Relaxed structures from a DFT study of an O dangling bond (backed by two Hf) near the interface of amorphous HfO2 on monolayer MoS2

They can include metastable forms and reference structures, such as a clean host or a free molecule. Learned potentials proposed many of the starting structures, and made any amorphous part.

A reaction's end (H10Hf46Mo16O96S32), relaxed in r2SCAN+rVV10:
200
Lattice="12.6898 0 0 0 10.9897 0 0 0 19.6023" pbc="T T T"
S 7.622 1.425 1.541
S 6.036 4.156 1.55
S 1.3 6.904 1.538
S 7.625 6.911 1.524
S 10.815 6.894 1.515
S 2.888 9.676 1.543
S 9.224 9.69 1.535
S 12.416 9.673 1.512
S 1.293 1.42 1.566
S 4.447 1.424 1.562
S 10.816 1.425 1.581
S 2.867 4.154 1.583
S 9.217 4.157 1.573
S 12.411 4.154 1.568
S 4.442 6.923 1.564
S 6.036 9.678 1.562
Mo 2.87 0.504 3.125
Mo 6.042 0.509 3.116
Mo 9.207 0.511 3.104
Mo 12.4 0.488 3.113
Mo 1.29 3.241 3.145
Mo 4.462 3.249 3.126
Mo 7.626 3.252 3.108
Mo 10.813 3.261 3.131
Mo 2.877 5.996 3.12
Mo 6.047 6.001 3.094
Mo 9.214 6.005 3.086
Mo 12.401 5.998 3.098
Mo 1.3 8.74 3.083
Mo 7.627 8.743 3.079
Mo 10.827 8.738 3.054
Mo 4.462 8.751 3.113
S 7.634 6.925 4.641
S 10.796 6.92 4.622
S 9.232 9.628 4.595
S 12.403 9.625 4.623
S 1.271 1.394 4.68
S 4.46 1.416 4.685
S 7.623 1.424 4.673
S 10.788 1.408 4.67
S 2.89 4.17 4.695
S 6.053 4.181 4.664
S 9.21 4.187 4.668
S 12.394 4.19 4.683
S 1.294 6.919 4.663
S 4.474 6.916 4.664
S 2.869 9.649 4.668
S 6.058 9.658 4.67
H 9.021 10.114 6.69
H 11.227 7.437 7.008
H 9.027 3.4 7.148
O 2.496 2.041 7.209
O 12.066 2.577 7.325
O 11.898 10.671 7.261
H 6.295 5.415 7.429
O 12.121 7.517 7.364
O 9.152 10.793 7.361
O 6.707 6.291 7.543
Hf 10.723 1.201 7.554
O 1.593 4.765 7.596
O 3.64 6.619 7.62
O 5.329 3.869 7.779
O 4.308 9.794 7.804
O 8.956 2.804 7.914
O 1.903 9.782 7.949
O 5.174 1.085 8.246
Hf 3.101 0.518 8.305
Hf 1.042 2.854 8.329
Hf 3.596 4.724 8.259
O 11.012 4.99 8.324
Hf 12.655 9.292 8.394
O 7.571 8.97 8.47
Hf 6.595 2.582 8.649
Hf 0.1 5.82 8.551
Hf 3.251 8.223 8.62
Hf 5.981 10.204 8.835
O 1.294 7.513 9.041
O 7.502 0.668 9.245
Hf 7.209 7.037 9.25
O 1.042 1.109 9.28
O 10.475 0.707 9.449
O 9.118 6.43 9.415
O 10.709 8.842 9.404
Hf 9.103 10.055 9.408
O 7.482 4.395 9.546
O 2.976 3.19 9.565
Hf 9.614 4.398 9.597
O 5.3 8.084 9.559
O 0.577 4.256 9.878
O 3.717 5.539 10.144
O 3.169 0.174 10.308
O 0.44 9.706 10.345
O 12.199 6.542 10.435
O 5.951 2.532 10.512
O 11.122 3.185 10.568
O 3.059 8.286 10.747
O 8.447 8.534 10.849
O 5.789 10.567 10.768
Hf 10.221 7.348 10.938
O 8.559 2.643 11.01
O 6.508 6.22 11.082
Hf 1.168 0.518 11.175
Hf 0.875 7.939 11.161
Hf 10.315 1.566 11.322
Hf 4.626 6.968 11.28
O 8.881 10.926 11.316
Hf 7.105 1.055 11.422
Hf 2.964 3.981 11.433
O 10.263 5.334 11.368
Hf 6.86 4.154 11.544
Hf 12.209 4.67 11.622
Hf 4.04 10.182 11.846
O 1.53 5.404 11.948
O 1.797 2.295 12.074
O 11.648 8.264 12.123
O 12.058 0.754 12.195
O 4.903 4.246 12.268
O 5.242 8.597 12.474
O 2.074 10.236 12.473
Hf 8.282 9.293 12.763
O 4.543 0.62 13.041
O 6.865 2.425 13.035
O 8.214 4.668 13.021
O 9.296 7.387 12.986
O 1.517 7.878 13.014
O 3.768 6.549 13.118
O 7.14 10.866 13.175
O 9.826 1.685 13.304
O 12.31 3.557 13.348
O 9.978 9.828 13.521
O 12.207 6.133 13.596
O 2.818 4.001 13.663
Hf 1.822 6.065 13.964
Hf 11.209 0.345 14.134
Hf 1.341 2.591 14.121
Hf 11.086 7.919 14.064
O 6.038 5.948 14.174
Hf 8.55 3.005 14.277
Hf 5.038 7.74 14.32
Hf 5.909 0.872 14.444
Hf 4.673 4.447 14.432
Hf 8.071 6.276 14.378
O 7.199 8.31 14.387
Hf 1.624 9.447 14.365
O 12.275 9.57 14.561
O 1.708 0.538 14.65
O 3.58 9.108 14.818
O 4.813 2.491 15.134
Hf 11.59 4.766 15.122
O 10.006 6.137 15.115
O 0.97 4.563 15.271
O 12.463 1.773 15.354
O 1.431 7.528 15.355
O 7.538 1.773 15.527
O 10.196 3.261 15.471
O 7.817 4.516 15.495
O 3.469 5.809 15.455
O 5.715 10.292 15.667
O 10.212 0.538 15.804
O 9.924 8.694 15.86
O 2.291 2.59 16.088
O 12.006 6.616 16.294
O 5.252 7.779 16.351
O 7.869 6.909 16.463
O 5.319 4.495 16.596
Hf 7.1 8.869 16.574
O 1.66 9.679 16.626
Hf 1.29 0.725 16.702
Hf 3.917 9.517 16.833
Hf 11.233 2.101 17.038
Hf 4.253 2.462 17.095
O 11.887 4.135 17.085
Hf 10.192 7.103 17.081
O 8.088 10.505 17.112
Hf 1.259 3.996 17.247
Hf 0.845 7.739 17.21
O 3.356 0.531 17.29
Hf 7.23 5.051 17.319
Hf 10.275 10.182 17.344
O 12.093 0.13 17.406
Hf 3.837 6.004 17.425
Hf 7.757 1.522 17.491
O 1.637 5.935 17.808
O 3.087 7.921 17.791
O 5.818 1.571 17.925
O 11.625 8.446 17.919
O 0.551 2.241 17.99
O 3.272 4.012 18.035
O 7.9 3.411 18.108
O 5.674 9.408 18.135
O 9.744 1.179 18.183
O 9.186 5.67 18.231
O 8.972 8.504 18.238
O 5.7 6.087 18.508
H 5.873 10.264 18.542
H 9.549 4.878 18.644
H 10.995 3.512 18.966
H 5.869 6.894 19.011
H 10.438 3.02 19.104
H 8.858 8.303 19.173

A reaction's end (H10Hf46Mo16O96S32), relaxed in r2SCAN+rVV10:
200
Lattice="12.6898 0 0 0 10.9897 0 0 0 19.6023" pbc="T T T"
S 4.394 1.462 1.546
S 7.574 1.463 1.529
S 5.985 4.196 1.534
S 1.237 6.943 1.526
S 7.574 6.949 1.516
S 4.387 6.961 1.547
S 10.745 6.953 1.54
S 2.829 9.715 1.53
S 9.172 9.733 1.533
S 12.353 9.714 1.512
S 1.236 1.46 1.558
S 10.765 1.473 1.572
S 2.809 4.193 1.568
S 9.183 4.192 1.555
S 12.349 4.185 1.563
S 5.983 9.718 1.55
Mo 2.817 0.544 3.112
Mo 12.346 0.53 3.109
Mo 5.989 0.55 3.101
Mo 9.156 0.554 3.098
Mo 1.236 3.281 3.136
Mo 4.409 3.288 3.108
Mo 7.577 3.292 3.091
Mo 10.761 3.299 3.134
Mo 2.821 6.035 3.104
Mo 5.99 6.04 3.08
Mo 9.155 6.04 3.086
Mo 12.343 6.036 3.093
Mo 1.243 8.78 3.073
Mo 4.406 8.79 3.098
Mo 7.571 8.783 3.071
Mo 10.768 8.786 3.065
S 5.999 4.22 4.646
S 4.417 6.956 4.648
S 7.571 6.964 4.634
S 10.738 6.958 4.627
S 9.166 9.673 4.594
S 12.355 9.668 4.622
S 1.224 1.435 4.673
S 10.736 1.444 4.671
S 4.408 1.457 4.669
S 7.567 1.468 4.66
S 2.84 4.21 4.679
S 9.152 4.222 4.664
S 12.344 4.229 4.681
S 1.242 6.956 4.65
S 2.817 9.69 4.655
S 6 9.699 4.656
H 9.015 10.11 6.695
H 11.241 7.426 7.004
O 2.508 2.025 7.208
H 9.034 3.39 7.153
O 12.079 2.567 7.324
O 11.913 10.664 7.268
H 6.314 5.402 7.432
O 12.133 7.506 7.365
O 9.168 10.781 7.37
O 6.728 6.276 7.549
Hf 10.735 1.193 7.559
O 1.608 4.753 7.599
O 3.658 6.606 7.626
O 5.346 3.856 7.783
O 4.323 9.782 7.807
O 8.967 2.792 7.918
O 1.917 9.77 7.953
O 5.19 1.072 8.249
Hf 3.116 0.506 8.307
Hf 1.056 2.842 8.328
Hf 3.613 4.711 8.263
O 11.025 4.977 8.326
Hf 12.668 9.279 8.396
O 7.588 8.957 8.476
Hf 0.113 5.807 8.553
Hf 3.265 8.212 8.622
Hf 6.611 2.568 8.654
Hf 5.997 10.19 8.838
O 1.307 7.501 9.042
O 7.518 0.654 9.252
O 1.057 1.098 9.282
Hf 7.227 7.022 9.257
O 9.136 6.418 9.424
O 10.726 8.829 9.413
Hf 9.122 10.04 9.413
O 10.489 0.697 9.453
O 2.99 3.176 9.567
O 7.498 4.382 9.552
Hf 9.63 4.386 9.602
O 5.317 8.072 9.561
O 0.59 4.242 9.877
O 3.739 5.521 10.15
O 3.186 0.162 10.31
O 0.454 9.694 10.347
O 12.214 6.529 10.438
O 5.968 2.517 10.518
O 11.138 3.171 10.572
O 3.073 8.273 10.746
O 5.806 10.554 10.771
O 8.465 8.517 10.856
O 8.575 2.629 11.017
Hf 10.24 7.333 10.95
O 6.522 6.205 11.088
Hf 1.184 0.504 11.175
Hf 0.889 7.927 11.163
Hf 10.332 1.552 11.328
Hf 4.641 6.959 11.28
O 8.901 10.91 11.322
Hf 7.124 1.039 11.426
Hf 2.985 3.964 11.435
O 10.279 5.318 11.374
Hf 6.876 4.141 11.55
Hf 12.227 4.656 11.625
O 1.55 5.387 11.947
Hf 4.058 10.173 11.851
O 1.819 2.278 12.076
O 11.668 8.247 12.137
O 12.075 0.738 12.2
O 4.92 4.223 12.277
O 5.257 8.585 12.475
O 2.09 10.221 12.472
Hf 8.3 9.275 12.769
O 4.566 0.607 13.047
O 6.885 2.408 13.043
O 8.228 4.655 13.029
O 9.318 7.368 12.998
O 1.536 7.86 13.014
O 3.787 6.533 13.119
O 7.16 10.851 13.179
O 9.838 1.664 13.309
O 12.331 3.541 13.349
O 9.995 9.802 13.536
O 12.216 6.108 13.585
O 2.83 3.99 13.67
Hf 1.841 6.048 13.963
Hf 11.221 0.324 14.135
Hf 1.359 2.57 14.119
Hf 11.109 7.897 14.085
O 6.054 5.933 14.183
Hf 8.566 2.995 14.283
Hf 5.059 7.727 14.322
Hf 5.935 0.867 14.447
Hf 4.686 4.434 14.437
Hf 8.086 6.264 14.388
O 7.218 8.298 14.385
Hf 1.649 9.433 14.363
O 12.298 9.553 14.57
O 1.741 0.522 14.651
O 3.611 9.11 14.818
O 4.832 2.478 15.138
Hf 11.606 4.755 15.117
O 10.013 6.114 15.132
O 12.484 1.744 15.339
O 0.977 4.55 15.286
O 1.473 7.518 15.35
O 7.566 1.759 15.542
O 10.223 3.249 15.453
O 7.826 4.5 15.507
O 3.485 5.801 15.453
O 5.761 10.291 15.678
O 10.228 0.509 15.812
O 9.922 8.681 15.885
O 2.307 2.577 16.088
O 12.02 6.648 16.235
O 5.282 7.782 16.346
O 7.882 6.91 16.469
O 5.313 4.482 16.602
Hf 7.134 8.877 16.575
O 1.683 9.665 16.624
Hf 1.312 0.708 16.701
Hf 3.946 9.504 16.834
Hf 11.258 2.086 17.023
Hf 4.272 2.447 17.099
O 11.874 4.115 17.115
Hf 10.213 7.078 17.101
Hf 0.867 7.739 17.196
O 8.122 10.504 17.195
O 3.375 0.516 17.29
Hf 1.278 3.974 17.253
Hf 7.22 5.054 17.323
O 12.115 0.12 17.411
Hf 3.837 5.986 17.426
Hf 10.306 10.162 17.352
Hf 7.78 1.536 17.512
O 1.648 5.925 17.793
O 3.107 7.911 17.788
O 5.831 1.551 17.923
O 11.659 8.461 17.895
O 0.569 2.225 17.987
O 3.275 3.993 18.043
O 7.841 3.421 18.149
O 5.704 9.388 18.138
O 9.786 1.282 18.184
O 9.159 5.649 18.222
O 9.025 8.476 18.265
O 5.691 6.097 18.509
H 11.782 5.588 18.56
H 5.908 10.239 18.552
H 9.514 4.874 18.672
H 11.705 6.173 19.029
H 5.856 6.928 18.972
H 8.895 8.283 19.199

A reaction's end (H10Hf46Mo16O96S32), relaxed in HSE06+D3(BJ):
200
Lattice="12.6898 0 0 0 10.9897 0 0 0 19.6023" pbc="T T T"
S 10.769 6.883 1.547
S 12.364 9.659 1.539
S 1.245 1.404 1.581
S 4.406 1.407 1.575
S 7.582 1.409 1.569
S 10.768 1.411 1.606
S 2.822 4.138 1.592
S 5.997 4.141 1.57
S 9.175 4.146 1.595
S 12.364 4.143 1.589
S 1.251 6.889 1.555
S 4.401 6.906 1.578
S 7.584 6.898 1.552
S 2.841 9.66 1.558
S 5.994 9.659 1.578
S 9.175 9.672 1.572
Mo 2.826 0.489 3.117
Mo 5.997 0.492 3.112
Mo 9.163 0.497 3.113
Mo 12.357 0.476 3.115
Mo 1.246 3.227 3.137
Mo 4.417 3.233 3.117
Mo 7.583 3.237 3.111
Mo 10.769 3.249 3.133
Mo 2.831 5.98 3.109
Mo 6.002 5.984 3.095
Mo 9.17 5.99 3.095
Mo 12.357 5.984 3.1
Mo 1.254 8.726 3.08
Mo 4.415 8.736 3.107
Mo 7.579 8.727 3.088
Mo 10.781 8.725 3.067
S 6.003 4.163 4.641
S 1.254 6.904 4.636
S 4.423 6.9 4.637
S 7.584 6.907 4.628
S 10.755 6.905 4.612
S 2.824 9.636 4.64
S 6.005 9.643 4.647
S 9.182 9.614 4.589
S 12.364 9.614 4.607
S 1.234 1.383 4.656
S 4.414 1.402 4.655
S 7.574 1.409 4.653
S 10.75 1.396 4.652
S 2.844 4.155 4.661
S 9.166 4.17 4.652
S 12.355 4.175 4.66
H 9.042 10.127 6.678
H 11.268 7.439 6.958
H 9.034 3.405 7.132
O 2.493 2.039 7.207
O 12.07 2.579 7.327
O 12.143 7.527 7.344
O 11.9 10.677 7.254
O 9.162 10.797 7.356
Hf 10.731 1.207 7.547
H 6.308 5.428 7.454
O 1.604 4.774 7.605
O 6.734 6.293 7.555
O 3.639 6.627 7.642
O 5.335 3.889 7.799
O 4.309 9.81 7.811
O 8.97 2.815 7.896
O 1.905 9.792 7.941
O 5.177 1.097 8.247
Hf 3.097 0.527 8.305
Hf 1.049 2.866 8.323
Hf 3.603 4.737 8.282
O 11.014 5.022 8.318
Hf 12.658 9.3 8.386
O 7.57 8.993 8.476
Hf 0.105 5.833 8.552
Hf 3.249 8.242 8.616
Hf 6.596 2.594 8.656
Hf 5.982 10.227 8.835
O 1.288 7.536 9.041
O 7.503 0.677 9.245
O 1.064 1.126 9.284
Hf 7.216 7.065 9.251
O 10.476 0.715 9.441
O 9.112 6.434 9.425
O 10.714 8.845 9.394
Hf 9.113 10.064 9.402
O 2.966 3.212 9.574
O 7.507 4.37 9.556
Hf 9.63 4.412 9.59
O 5.306 8.094 9.555
O 0.55 4.262 9.86
O 3.733 5.53 10.171
O 3.176 0.175 10.308
O 0.443 9.724 10.335
O 12.222 6.552 10.44
O 5.964 2.536 10.52
O 11.113 3.195 10.575
O 3.066 8.289 10.731
O 8.467 8.541 10.847
O 5.796 10.571 10.767
Hf 10.235 7.353 10.927
O 8.563 2.634 11.032
O 6.504 6.216 11.061
Hf 1.184 0.526 11.174
Hf 0.883 7.965 11.158
Hf 10.319 1.569 11.32
Hf 4.633 6.984 11.27
O 8.889 10.928 11.31
Hf 7.115 1.059 11.424
O 10.282 5.347 11.357
Hf 2.997 3.974 11.457
Hf 6.877 4.152 11.551
Hf 12.222 4.673 11.618
Hf 4.053 10.197 11.848
O 1.542 5.372 11.956
O 1.822 2.292 12.084
O 11.659 8.269 12.112
O 12.068 0.767 12.186
O 4.93 4.226 12.291
O 5.229 8.598 12.476
O 2.084 10.232 12.463
Hf 8.301 9.3 12.76
O 4.569 0.63 13.034
O 6.888 2.422 13.043
O 8.225 4.674 13.031
O 9.309 7.399 12.984
O 1.542 7.871 13.003
O 3.79 6.532 13.11
O 7.152 10.865 13.168
O 9.845 1.691 13.301
O 12.333 3.571 13.347
O 9.992 9.833 13.517
O 12.227 6.147 13.615
O 2.838 4.002 13.672
Hf 1.831 6.064 13.958
Hf 11.095 7.937 14.047
Hf 11.227 0.353 14.124
Hf 1.355 2.595 14.121
O 6.06 5.954 14.179
Hf 8.575 3.014 14.278
Hf 5.045 7.732 14.314
Hf 5.931 0.886 14.434
Hf 4.689 4.459 14.436
Hf 8.093 6.286 14.39
O 7.211 8.313 14.38
Hf 1.637 9.442 14.359
O 12.294 9.582 14.526
O 1.721 0.531 14.646
O 3.591 9.099 14.814
O 4.836 2.497 15.139
Hf 11.613 4.777 15.134
O 10.038 6.168 15.118
O 12.482 1.768 15.343
O 0.99 4.557 15.273
O 1.409 7.53 15.344
O 3.487 5.828 15.448
O 7.56 1.78 15.524
O 10.222 3.273 15.457
O 7.851 4.534 15.502
O 5.727 10.301 15.655
O 10.238 0.54 15.796
O 9.997 8.697 15.86
O 2.307 2.581 16.083
O 5.26 7.794 16.345
O 12.035 6.551 16.373
O 7.884 6.938 16.473
O 5.336 4.512 16.588
Hf 7.087 8.89 16.56
O 1.682 9.672 16.615
Hf 1.313 0.719 16.693
Hf 3.921 9.508 16.825
Hf 11.262 2.09 17.027
Hf 4.272 2.446 17.092
O 11.913 4.095 17.085
Hf 10.232 7.115 17.095
O 8.109 10.496 17.112
Hf 1.28 3.982 17.247
Hf 0.874 7.721 17.214
O 3.371 0.527 17.286
Hf 7.251 5.061 17.321
Hf 10.306 10.184 17.333
O 12.115 0.133 17.4
Hf 3.851 5.99 17.423
Hf 7.779 1.523 17.486
O 1.679 5.915 17.814
O 3.095 7.912 17.784
O 5.84 1.561 17.917
O 11.682 8.448 17.914
O 0.585 2.224 17.985
O 3.295 3.994 18.024
O 7.895 3.412 18.102
O 5.675 9.438 18.125
O 9.763 1.187 18.167
O 9.208 5.668 18.221
O 9.064 8.524 18.264
O 5.709 6.073 18.514
H 5.86 10.308 18.498
H 9.573 4.879 18.628
H 11 3.513 19.002
H 10.438 3.028 19.128
H 5.877 6.84 19.065
H 8.985 8.384 19.208

A reaction's end (H10Hf46Mo16O96S32), relaxed in HSE06+D3(BJ):
200
Lattice="12.6898 0 0 0 10.9897 0 0 0 19.6023" pbc="T T T"
S 1.178 6.904 1.544
S 7.521 6.913 1.548
S 2.769 9.673 1.547
S 12.289 9.675 1.54
S 1.175 1.418 1.574
S 4.34 1.419 1.561
S 7.522 1.423 1.559
S 10.704 1.432 1.601
S 12.287 4.146 1.583
S 2.751 4.15 1.577
S 5.933 4.156 1.555
S 9.125 4.158 1.581
S 4.334 6.919 1.562
S 10.686 6.916 1.57
S 5.929 9.673 1.569
S 9.109 9.689 1.575
Mo 2.76 0.503 3.106
Mo 5.932 0.508 3.1
Mo 9.099 0.515 3.111
Mo 12.291 0.492 3.113
Mo 1.179 3.241 3.128
Mo 4.351 3.247 3.1
Mo 7.52 3.253 3.096
Mo 10.704 3.262 3.136
Mo 2.763 5.993 3.093
Mo 5.933 5.998 3.082
Mo 9.099 6.002 3.097
Mo 12.287 5.997 3.094
Mo 1.184 8.74 3.072
Mo 4.347 8.749 3.093
Mo 7.51 8.741 3.084
Mo 10.71 8.747 3.081
S 1.175 1.399 4.649
S 4.349 1.418 4.641
S 7.505 1.428 4.644
S 2.781 4.17 4.646
S 5.936 4.176 4.625
S 9.095 4.181 4.648
S 1.189 6.915 4.624
S 4.353 6.914 4.622
S 7.509 6.92 4.623
S 10.688 6.918 4.618
S 9.105 9.635 4.593
S 12.303 9.632 4.608
S 2.759 9.65 4.628
S 5.933 9.659 4.637
S 10.688 1.41 4.654
S 12.293 4.19 4.656
H 9.034 10.128 6.682
H 11.28 7.436 6.957
H 9.04 3.401 7.134
O 2.507 2.033 7.203
O 12.084 2.576 7.324
O 12.155 7.524 7.343
O 11.919 10.678 7.258
O 9.181 10.789 7.363
Hf 10.744 1.204 7.549
H 6.328 5.422 7.46
O 1.622 4.771 7.606
O 6.756 6.286 7.561
O 3.658 6.623 7.647
O 5.355 3.885 7.803
O 4.326 9.807 7.812
O 8.98 2.811 7.898
O 1.922 9.79 7.944
O 5.196 1.093 8.248
Hf 3.115 0.525 8.304
Hf 1.064 2.863 8.319
Hf 3.622 4.732 8.285
O 11.029 5.017 8.318
Hf 12.674 9.296 8.385
O 7.59 8.988 8.482
Hf 0.121 5.829 8.551
Hf 3.265 8.24 8.615
Hf 6.616 2.59 8.659
Hf 6 10.222 8.837
O 1.303 7.533 9.038
O 7.522 0.672 9.25
O 1.083 1.125 9.284
Hf 7.237 7.06 9.257
O 10.492 0.713 9.443
O 9.133 6.43 9.433
O 10.735 8.841 9.401
Hf 9.134 10.057 9.406
O 2.983 3.206 9.573
O 7.527 4.366 9.562
Hf 9.65 4.408 9.594
O 5.326 8.092 9.556
O 0.565 4.259 9.856
O 3.759 5.52 10.174
O 3.196 0.172 10.309
O 0.46 9.721 10.335
O 12.24 6.547 10.441
O 5.985 2.531 10.525
O 11.132 3.189 10.577
O 3.082 8.284 10.727
O 5.816 10.567 10.768
Hf 10.257 7.347 10.938
O 8.488 8.533 10.853
O 8.583 2.628 11.038
O 6.521 6.211 11.066
Hf 1.203 0.521 11.171
Hf 0.899 7.962 11.157
Hf 10.34 1.564 11.324
Hf 4.65 6.984 11.268
O 8.913 10.921 11.315
Hf 7.138 1.052 11.426
O 10.302 5.34 11.361
Hf 3.021 3.965 11.457
Hf 6.897 4.148 11.555
Hf 12.244 4.669 11.619
Hf 4.075 10.198 11.852
O 1.566 5.362 11.952
O 1.847 2.283 12.085
O 11.681 8.261 12.123
O 12.089 0.759 12.188
O 4.951 4.213 12.297
O 5.247 8.595 12.475
O 2.104 10.225 12.46
Hf 8.325 9.292 12.764
O 4.595 0.629 13.037
O 6.912 2.415 13.049
O 8.243 4.671 13.036
O 9.334 7.39 12.993
O 1.564 7.862 12.998
O 3.812 6.526 13.108
O 7.176 10.858 13.169
O 9.863 1.68 13.305
O 12.357 3.563 13.346
O 10.015 9.818 13.53
O 12.241 6.129 13.599
O 2.855 3.999 13.676
Hf 1.856 6.055 13.954
Hf 11.245 0.341 14.124
Hf 1.377 2.584 14.118
Hf 11.123 7.922 14.065
O 6.079 5.949 14.185
Hf 8.595 3.012 14.282
Hf 5.068 7.728 14.312
Hf 5.961 0.891 14.436
Hf 4.708 4.453 14.439
Hf 8.111 6.283 14.396
O 7.232 8.31 14.376
Hf 1.665 9.437 14.353
O 12.32 9.571 14.535
O 1.752 0.525 14.644
O 3.626 9.113 14.809
O 4.859 2.493 15.142
Hf 11.633 4.774 15.126
O 10.047 6.151 15.129
O 12.507 1.754 15.33
O 1.002 4.55 15.283
O 1.463 7.528 15.334
O 10.25 3.27 15.444
O 3.508 5.826 15.445
O 7.592 1.775 15.536
O 7.863 4.527 15.509
O 5.773 10.309 15.663
O 10.259 0.522 15.802
O 10.001 8.69 15.88
O 2.328 2.576 16.081
O 12.056 6.595 16.296
O 5.291 7.806 16.338
O 7.901 6.947 16.477
O 5.337 4.506 16.593
Hf 7.119 8.905 16.558
O 1.71 9.668 16.61
Hf 1.339 0.712 16.689
Hf 3.952 9.505 16.824
Hf 11.288 2.086 17.012
Hf 4.295 2.442 17.096
O 11.906 4.095 17.114
Hf 10.26 7.099 17.107
Hf 1.301 3.97 17.249
Hf 0.903 7.728 17.195
O 8.147 10.499 17.182
O 3.394 0.522 17.285
Hf 7.251 5.07 17.323
Hf 10.342 10.172 17.338
O 12.142 0.13 17.402
Hf 3.858 5.982 17.423
Hf 7.808 1.54 17.503
O 1.693 5.914 17.795
O 3.12 7.91 17.779
O 5.859 1.555 17.915
O 11.724 8.463 17.889
O 0.604 2.219 17.979
O 3.302 3.987 18.029
O 7.86 3.427 18.131
O 5.706 9.429 18.125
O 9.809 1.283 18.169
O 9.19 5.659 18.211
O 9.131 8.508 18.292
O 5.708 6.088 18.513
H 5.895 10.294 18.507
H 11.82 5.567 18.618
H 9.544 4.887 18.657
H 5.876 6.878 19.03
H 11.746 6.136 19.104
H 9.05 8.367 19.235
